We ran PET-OMat-S (machine-learned potential) on KCuSe in P63/mmc and found that its formation energy per atom is -0.68 eV per atom. We ran DFT-PBEsol on Ba2AuP in #160 and found that its formation energy per atom is -0.82 eV per atom.